Calculated properties

Task: estimate the r²SCAN+rVV10 result for Ca2BN (space group C2/m).
Answer: number of electrons per f.u. not assigned to any atom 0.33

Q: What does r²SCAN give for Tb5Au2Bi (space group I4/mcm)?
A: The number of electrons per f.u. not assigned to any atom is 0.10.

Task: estimate the r²SCAN+rVV10 result for Rb8I4Br3 (space group C2/m, No. 12).
Answer: number of electrons per f.u. not assigned to any atom 0.48

Q: What does r²SCAN give for Al2Sc6N (space group Fm-3m, No. 225)?
A: The number of electrons per f.u. not assigned to any atom is 0.73.

Task: estimate the r²SCAN result for Sc6C3S (space group P21/m).
Answer: number of electrons per f.u. not assigned to any atom 0.64

Task: estimate the r²SCAN result for AgMg2Y (space group Cmcm, No. 63).
Answer: number of electrons per f.u. not assigned to any atom 0.18

Task: estimate the r²SCAN result for AlIrLa4 (space group F-43m, No. 216).
Answer: number of electrons per f.u. not assigned to any atom 0.04

Task: estimate the r²SCAN result for Ca8P2N3 (space group C2/m, No. 12).
Answer: number of electrons per f.u. not assigned to any atom 0.35